DFT results

Crystal & Symmetry & System & Functional & Remark & Result & measured \\
\hline
monoclinic TaHf$_2$TiSe$_8$ & #10 & hafnium-site vanadium (site 1 of 2), substitution level 1/4 & PET-OMat-S (machine-learned potential) & doubtful: it includes the strain energy of another functional's geometry & substitutional energy 2.12 eV & - \\
rhombohedral SnRh$_3$Sr$_2$ & #166 & - & rev-vdW-DF2 & - & N(E) within ~0.4 eV of E$_F$ 0.736 states/eV per atom & - \\
La2Ni3Ga2 & P21/m & neutral Ni vacancy (6-fold site), 28-atom cell & HSE06 & - & N(E) within ~0.4 eV of E$_F$ 0.465 states/eV per atom & - \\
tetragonal HgCd$_4$Te$_5$ (100) surface & #119 & slab thickness = 6.9 Å & r²SCAN & - & surface energy 0.27 J/m^2 & - \\
monoclinic AlZn$_2$Ba$_2$ (010) surface & #12 & slab thickness = 9.9 Å & optB88-vdW & - & N(E) within ~0.2 eV of E$_F$ 0.698 states/eV per atom & - \\
Sc2Te3 & Fddd & (100) surface, 6.1 Å film & r²SCAN & - & surface energy 0.69 J/m^2 & - \\
Sb2Se3 & P21/m & (010) surface, 8.0 Å film & HISS & - & electron affinity (EA) 3.69 eV & Sb2Se3 (Pnma): electron affinity 4.15 eV \\
tetragonal InAuBa$_2$O$_4$ & #123 & indium-site aluminum, substitution level 1/4 & PET-OMat-S (machine-learned potential) & - & substitutional energy -3.47 eV & - \\
zinc aluminate spinel & #227 & aluminum-site molybdenum, substitution level 1/8 & PBEsol+DMFT & - & largest screened d-shell local moment in the paramagnetic phase 2.800 μB; highest instantaneous on-site magnetic moment of the d electrons 2.958 μB & - \\
monoclinic Al$_4$Ga$_2$P$_3$As$_3$ & #6 & arsenic-site tin (site 3 of 3), substitution level 1/6 & B3LYP & doubtful & calculated widest gap in the density of states around E$_F$ 0.914 eV; net spin magnetization integrated over the cell 0.000 μB; maximum local spin moment 0.000 μB & - \\
tetragonal Cs$_2$Cd$_2$AsBi & #99 & cadmium-site gallium, substitution level 1/8 & HSE12 & - & N(E) within ~0.4 eV of E$_F$ 0.066 states/eV per atom & - \\
trigonal TiWSiC$_3$ & #156 & - & r²SCAN & - & calculated energy band gap 0.00 eV & - \\